r2SCAN+rVV10 gives the band of the Si-O stretch of OH bonded to Si (mixed with the motion of the slab's own bonds; the lower in wavenumber of 2 such; 2 modes per cell) at the reacting site after the step O-H* + SiMe2(NMe2)2 → O-SiMe2(NMe2)* + HNMe2 on α-cristobalite SiO2(101) surface with 4.9 single silanol groups per nm² (1.6 nm² cell) (remark: such values missed their lab check in r2SCAN+rVV10; the product may have lower forms) a lowest harmonic frequency in the band of 908 1/cm, a harmonic vibrational frequency of the band's highest mode of 915 1/cm, a harmonic wavenumber for polarization perpendicular to the surface of 915 1/cm and a harmonic vibrational wavenumber for polarisation in the surface plane of 910 1/cm.
PBEsol ΔSCF on HSE06 geometries predicts that a Hf atom (bonded to 6 O at 2.02 to 2.23 Å; 3.3 Å from the defect's centre; 0.6 Å into the amorphous HfO2 from the interface) at an O vacancy with added N (charge +5; 1.6 Å into the amorphous In2O3 from the interface) in a stack of amorphous HfO2/amorphous In2O3 heterostructure (remark: atoms' shifts narrowly missed their lab check; one small model of the interface; includes a wider rearrangement of the stack; atoms move off their sites; the frozen core made Hf's shifts 21% too large in test molecules) has a Hf 4f core-electron binding energy shift (ΔCEBE), zeroed at the interior average of the amorphous HfO2 film without the defect of 0.44 eV, an initial-state term of the Hf 4f XPS chemical shift, measured from the mean peak position within the amorphous HfO2 layer of the model without the defect of 0.52 eV and a screening contribution to the Hf 4f binding-energy shift with respect to the average inside the a-HfO2 without the defect of -0.08 eV.
HSE06 on r2SCAN geometries predicts that an O atom (neighbours Ga at 1.90 Å (which has 3 O), Zn at 1.91 Å (4 O), In at 2.12 Å (5 O); 2.48 Å from the defect) at an O vacancy holding one H (charge -1; as H on metal; the missing O was bonded to 1 In, 1 Ga and 1 Zn; nearest metals Ga at 1.5 Å, In at 1.8 Å, Zn at 2.1 Å, In at 3.6 Å and In at 3.6 Å) in amorphous indium gallium zinc oxide with an atomic ratio of In:Ga:Zn = 2:1:1 (remark: such values missed their lab check; a learned potential made the glass; it may ionize in a larger cell; metals trap two of the electrons, and in HSE06 such forms are almost never as stable as charge +1) has a ¹⁷O C_Q of 4.87 MHz and an EFG tensor asymmetry of 0.60.
DD-r2SCAN gives Ir on the Ti site in antiferrodistortive STO (net spin 1 μB at charge 0 and 0 μB at charge -1) (remark: the carrier changes its orbital on the way; depends on the cell's size; may include a distortion of the host itself; from an extrapolated curve; such barriers missed their lab check, and real ones can be far lower) a ΔE_b for hole capture, q = -1 (classical, from potential energy curves along the configuration coordinate) of 0.55 eV.
HSE06 predicts that Zr on the Hf site neighboring a vacant O site in baddeleyite-type hafnia (charge +1, spin 1/2, on the O site with 3 Hf at a mean 2.08 Å, about C1 symmetry, nucleus: O with 4 Hf at 2.11 to 2.31 Å, 4.39 Å from the atom with the most spin) has an isotropic part of the ¹⁷O hyperfine tensor of -12.2 MHz, a uniaxial hyperfine constant b of the oxygen-17 nucleus (A∥ = a + 2b) of -4.17 MHz, a C_Q(¹⁷O) of -0.74 MHz, an asymmetry parameter of the electric-field-gradient (EFG) tensor of 0.80, a Voronoi spin population of the atom of 0.065 electrons and an atomic s spin population ρ_s (PAW sphere) of 0.001 electrons.
rev-vdW-DF2 gives the band of the Mo-O stretch of O bonded to Mo (mixed with the bend of NH bonded to Al and Mo; the higher in wavenumber of 2 such; one mode per cell) at the reacting site after the step N-H* + MoO2Cl2 → N-MoO2Cl* + HCl on (NH2 + H)/AlN(10-10) at full coverage (one NH2 atop each surface Al, one H atop each surface N) (0.9 nm² cell) (remark: not checked against measurements; the product may have lower forms) a per-cell infrared absorption intensity for light polarized normal to the surface of 0.4 km/mol.
transition-state theory on RPBE//r2SCAN+rVV10 gives the etch step (*Si)2(*SiF)SiF → the surface without it + SiF2(g) (SiF2 leaving, with its neighbour's F; doped with As; As in place of a subsurface Si, two bonds from the site) on F-Si(100) surface (2×1, 1 F on each dimer atom) (1.18 nm² cell) (remark: r2SCAN+rVV10 missed its lab check on barriers; a state is metallic, and so sensitive to the k-mesh; for the first to leave a perfect terrace; for very heavy doping, and the dopant's effect is uncertain by about 0.1 eV; the saddle may be that of another motion) a base-10 logarithm of the rate constant k (s⁻¹) for crossing the activation barrier at 25 °C of -38.7, a base-10 logarithm of the rate constant k (s⁻¹) for crossing the activation barrier at 250 °C of -15.2 and a base-10 logarithm of the rate constant k (s⁻¹) for crossing the activation barrier at 600 °C of -2.6.
ωB97X-D3(BJ) gives gaseous Ti(CH3CH(CH3)O)3(SiH3) a magnitude of the dipole moment of 2.16 D.
G0W0@ωB97X-D3(BJ)//ωB97X-D3(BJ) gives gaseous Rh(C5Me5)(cod) (name: (1,5-cyclooctadiene)(pentamethylcyclopentadienyl)rhodium) (remark: not checked against measurements) an E_B of occupied level 31 (numbered from the HOMO, degenerate levels grouped) of 23.7 eV, an E_B of occupied level 32 (numbered from the HOMO, degenerate levels grouped) of 24.1 eV, an E_B of occupied level 33 (numbered from the HOMO, degenerate levels grouped) of 25.3 eV and an E_B of occupied level 34 (numbered from the HOMO, degenerate levels grouped) of 26.7 eV.
HSE06 on r2SCAN geometries predicts that an O atom (bonded to 2 Ga and 1 Zn; 2.06 Å from the defect) at an O vacancy holding two H (charge +2; as one H on metal and a hydroxyl; the missing O was bonded to 1 Ga and 3 Zn; nearest metals Zn at 1.8 Å, Zn at 1.9 Å, Ga at 2.2 Å, Zn at 2.9 Å and Ga at 3.3 Å) in amorphous In-Ga-Zn oxide (In:Ga:Zn = 1:3:2) (remark: such values missed their lab check; a learned potential made the glass) has a ¹⁷O C_Q of 4.89 MHz.
r2SCAN predicts that vanadium on the Si site in zircon-type hafnium silicate has a local magnetic moment on the V atom in charge state -2, within its PAW sphere of 2.39 Bohr magnetons.
r2SCAN gives As on Ge's site next to Sb on Ge's site in rutile GeO2 [P42/mnm] (in its lowest form at each charge) (remark: not checked against measurements) a relaxation volume in charge state 0 of 17.6 Å^3, a dE_f/dε for biaxial strain in the (001) plane, tension positive, q = 0 of -277 meV/% and a strain derivative of the defect formation energy under uniaxial tension along [100], charge state 0 of -73 meV/%.
r2SCAN gives wurtzite GaN co-doped with Ca (8.33% of cation sites) and Zr (8.33% of cation sites) ((0001) film at -2% biaxial strain, one quasi-random Ga40Ca4Zr4N48 cell, lowest unconstrained path found for polarization reversal in 48 formula units) (remark: not checked against measurements) a switching barrier E_b of 97.3 meV per formula unit.
RPBE//rev-vdW-DF2 gives the reaction AlHBr2* → AlHBr* + Br* on Al-terminated D023-ZrAl3(110) (remark: this method puts whole depositions too far uphill) a surface reaction energy ΔE, each adsorbate in its own cell of 0.04 eV.
optB88-vdW//rev-vdW-DF2 predicts that the reaction of adsorbed NH2 with adsorbed oxygen to form adsorbed NH and adsorbed OH on Al/Cu-terminated θ-CuAl2(101) (remark: the same calculation in rev-vdW-DF2 missed its lab check) has a reaction barrier referenced to the separately adsorbed reactants of 1.36 eV.
r2SCAN gives N on Si's site with added H near the interface of nitrided SiO2 on Si(001) (7.6 Å into the Si from interface 1) (remark: one site in one model; shallow levels aren't counted; the passivant doesn't stay bonded at the defect) a q for all E_F within the Si band gap of 0.00 e.
harmonic transition-state theory on r2SCAN+rVV10//rev-vdW-DF2 gives the reaction Ir(MeCp)(chd)* → Ir(chd)* + (MeCp)* on Ir(211) precovered with 7.7 CO per nm² (1.82 nm² cell, chd: 1,3-cyclohexadiene) (remark: the same calculation in rev-vdW-DF2 missed its lab check on clean surfaces' barriers; any barrier to entering the layer is left out; may be too fast, as any rise to the separated fragments isn't counted) a log10 of the reactive sticking coefficient at 300 °C, neglecting site blocking by the layer of 0.0.
r2SCAN predicts that an O atom (bonded to 2 Ga and 1 Zn; 3.54 Å from the defect) at interstitial H (charge -1; as a hydroxyl; nearest metals Ga at 2.4 Å, Zn at 2.5 Å, Ga at 2.8 Å, In at 2.8 Å and Zn at 3.0 Å) in amorphous indium gallium zinc oxide with an atomic ratio of In:Ga:Zn = 1:4:1 (remark: not checked against measurements; a learned potential made the glass; metals trap two of the electrons, and in HSE06 such forms are almost never as stable as charge +1; without the cell's charged background, about 0.2 eV higher per unit of positive charge; with the core hole its sign may differ) has an O 1s binding energy shift in the initial-state approximation, relative to the O mean in the pristine film of 0.20 eV and an O 1s BE shift (initial state only, same atom, defective minus pristine) of 0.12 eV.
rev-vdW-DF2 gives adsorbed CH3C(O)2CHC(C)O on Rh(100) a net Bader charge of the adsorbate of -1.39 e, an adsorbate-induced work function change, one adsorbate per 1.16 nm² of 0.09 eV and a highest harmonic wavenumber of the adsorbate of 3039 1/cm.
r2SCAN gives interstitial H (H_i) diffusion in titanium silicon carbide (Ti3SiC2) [P63/mmc, hexagonal] (at the highest saddle for diffusion within the (001) plane, H next to 2 Si and 1 Ti) a minimum H-Si distance of 1.81 angstrom, a minimum H-Ti distance of 1.86 angstrom, a separation of the hydrogen atom from the closest ideal H-neighboring silicon lattice site of 1.62 angstrom and a H jump distance of 2.03 angstrom.
HSE06 gives an O vacancy in amorphous In2O3 (in cells of 150 atoms) (mean over 11 sites with 3 In around the O site, Fermi level at the conduction band minimum, against ½O2) (remark: a learned potential made the glass; not checked against measurements) an E_form, charge state +2 of 1.27 eV.
r2SCAN+rVV10 gives the etch step *Al + *OH + HF(g) + HF(g) → *Al-F + HF(g) + H2O(g) (HF turning OH into H2O, with a second HF as the proton's relay) on hydroxylated α-Al2O3(0001), with 15.3 bridging OH per nm² (1.37 nm² cell) (remark: not checked against measurements; a barrierless path may exist; a better way to the gas may need less; a higher saddle may lie on the way; a lower path may exist; a surface atom is also pulled from its site; the saddle covers only a later part of the step) an overall energy barrier, desorption included (largest energy rise from any state to any later state) of 3.41 eV.
r2SCAN predicts that W at the fcc Cu Σ19(331)[1-10] symmetric tilt grain boundary (one solute atom per 1.11 nm²) (remark: this method missed its lab check) has a lowest segregation energy, referenced to a substitutional site in bulk Cu (negative values favour segregation) of -0.38 eV.
LAK on r2SCAN geometries gives an O atom (bonded to 4 Zn; 3.57 Å from the defect) at an O vacancy (charge +2; the missing O was bonded to 1 Ga and 3 Zn; nearest metals Zn at 2.3 Å, Zn at 2.4 Å, Zn at 2.5 Å, Ga at 3.1 Å and Zn at 3.4 Å) in amorphous Ga-Zn oxide (Ga:Zn = 1:5) (remark: such values missed their lab check; a learned potential made the glass; includes a lasting rearrangement of the glass) a ¹⁷O C_Q of 1.47 MHz.
LAK on r2SCAN geometries predicts that an O atom (bonded to 1 In and 2 Ga; 3.45 Å from the defect) at an O vacancy (charge +2; the missing O was bonded to 2 In, 1 Ga and 1 Zn; nearest metals Zn at 2.3 Å, In at 2.5 Å, In at 2.7 Å, Ga at 2.9 Å and In at 3.1 Å) in amorphous In-Ga-Zn oxide (In:Ga:Zn = 3:1:1) (remark: such values missed their lab check; a learned potential made the glass) has a ¹⁷O C_Q of 5.18 MHz.
r2SCAN gives an O atom (bonded to 1 In and 2 Ga; 2.86 Å from the defect) at interstitial H (charge -1; as H on metal; nearest metals Ga at 1.9 Å, In at 1.9 Å, Ga at 3.0 Å, Ga at 3.2 Å and Ga at 3.3 Å) in amorphous In-Ga-Zn oxide (In:Ga:Zn = 2:3:1) (remark: not checked against measurements; a learned potential made the glass; usually not the lowest form at this charge; without the cell's charged background, about 0.2 eV higher per unit of positive charge; with the core hole its sign may differ) an O 1s binding energy shift in the initial-state approximation, relative to the O mean in the pristine film of 0.32 eV and an O 1s BE shift (initial state only, same atom, defective minus pristine) of 0.01 eV.
G0W0@ωB97X-D3(BJ)//ωB97X-D3(BJ) gives gaseous MnMe(CO)3 (name: tricarbonyl(methyl)manganese) (remark: not checked against measurements; a ground state's spin is unsure) an E_B of occupied level 7 (numbered from the HOMO, degenerate levels grouped) of 15.8 eV, an E_B of occupied level 8 (numbered from the HOMO, degenerate levels grouped) of 16.1 eV, an E_B of occupied level 9 (numbered from the HOMO, degenerate levels grouped) of 16.5 eV, an E_B of occupied level 10 (numbered from the HOMO, degenerate levels grouped) of 18.8 eV, an E_B of occupied level 11 (numbered from the HOMO, degenerate levels grouped) of 19.4 eV and an E_B of occupied level 12 (numbered from the HOMO, degenerate levels grouped) of 21.5 eV.
r2SCAN predicts that an O atom (bonded to 1 In and 3 Zn; 3.78 Å from the defect) at an O vacancy (charge +2; the missing O was bonded to 4 Zn; nearest metals Zn at 2.0 Å, Zn at 2.1 Å, Zn at 2.3 Å, Zn at 2.5 Å and Zn at 3.5 Å) in amorphous In-Zn oxide (In:Zn = 1:2) (remark: such values missed their lab check; a learned potential made the glass; includes a lasting rearrangement of the glass) has a ¹⁷O C_Q of -3.04 MHz and an EFG tensor asymmetry of 0.74.
HSE06 gives a Si vacancy with added 2 H near the interface of pseudomorphic Si0.5Ge0.5 on Si(001) (3.4 Å into the Si from interface 1) (remark: one site in one model; the defect moves or rebonds away from this site; not checked against measurements) a total detachment energy of 2 H to free atoms at unchanged charge state -1 of 5.92 eV.
r2SCAN predicts that Ru substituting for Si at the (211) twin boundary in C11b WSi2 (substituting for Si 2.5 Å from the boundary plane, one solute atom per 0.85 nm²) (remark: not checked against measurements) has an E_seg vs. substitutional solute in bulk WSi2 (E_seg < 0: segregation favored) of -1.01 eV.
ωB97M-V//r2SCAN+rVV10 predicts that the etch reaction NiO(s) + 2 HCl(g) + CO(g) → NiCl2(CO)(g) + H2O(g) of bulk NiO crystal [Fm-3m] (remark: only r2SCAN+rVV10 has a lab check's verdict; another spin state is close in energy) has an overall reaction energy per removed atom of 0.69 eV.
r2SCAN gives MgZnO2 (Pmc21) with 6.25% of the Mg sites occupied by Ta (1.3×10²¹ cm⁻³) (ordered alloy, periodic array of neutral dopants, at the undoped r2SCAN lattice, site symmetry 1, no spin-orbit coupling) (remark: not checked against measurements; another form is close in energy, and other methods may prefer it) a doping-induced shift of the lowest VBM-derived level of -0.210 eV, a spectral weight of the lowest sublevel of the split valence band edge of 16 %, a ΔE on doping of the 2nd-lowest split VBM level of 0.010 eV and a spectral weight (SW) of the second lowest of the levels split from the top of the valence band of 58 %.